Simulation summary

h-BN in P63/mmc, C on B's site next to C on N's site, at the measured lattice, charge -1, spin 1/2, about C2v symmetry, nucleus: B with 3 N at 1.44 to 1.46 Å, 4.35 Å from the atom with the most spin / HSE06 (remark: in a test radical the isotropic part was over 25% off the all-electron value) / principal ¹¹B hyperfine coupling constant of smallest magnitude 0.36 MHz / principal ¹¹B hyperfine coupling constant with the second-largest absolute value 1.10 MHz / largest-magnitude principal value of the ¹¹B hyperfine tensor 3.88 MHz / core-polarization contribution to the ¹¹B isotropic hyperfine coupling constant -1.86 MHz
4H-SiC, B–Ga defect pair (B_C–Ga_Si), 4H polytype, charge -1, spin 1/2, on the hexagonal site of Si and the quasi-cubic site of C, about Cs symmetry, nucleus: B with 3 Si at 1.91 Å and 1 Ga at 2.12 Å, part of the defect and with the most spin / HSE06 (remark: in a test radical the isotropic part was over 25% off the all-electron value) / principal ¹¹B hyperfine coupling constant of smallest magnitude -10.3 MHz / principal ¹¹B hyperfine coupling constant with the second-largest absolute value -10.8 MHz / largest-magnitude principal value of the ¹¹B hyperfine tensor 72.7 MHz / core-polarization contribution to the ¹¹B isotropic hyperfine coupling constant -36.8 MHz